DFT results

CdLiRbTe2 (I-4m2, No. 119) | optPBE-vdW | formation energy per atom -0.92 eV/atom
ordered W0.5Mo0.5N (Amm2, No. 38) | r²SCAN+D3(BJ)+SOC | formation energy per atom -0.34 eV/atom
SrBe2As2 (P-3m1, No. 164) | DFT (PBEsol) | formation energy per atom -0.60 eV/atom
InAl2P2Sb (P3m1) | PET-OMAD-S (machine-learned potential) | formation energy per atom -0.26 eV/atom
PtTiHfS6 (P3m1, No. 156) | rVV10 | formation energy per atom -1.19 eV/atom
ordered Ga0.4Al0.6P0.6Sb0.4 (Imm2, No. 44) | mBEEF | formation energy per atom -0.41 eV/atom
RhRbS2 (R3m, No. 160) | PET-MAD-S 1.6+D3(BJ) (machine-learned potential) | formation energy per atom -1.00 eV/atom
IrCdRbCl6 (P312, No. 149) | LAK (remark: doubtful: it includes the strain energy of another functional's geometry) | formation energy per atom -1.39 eV/atom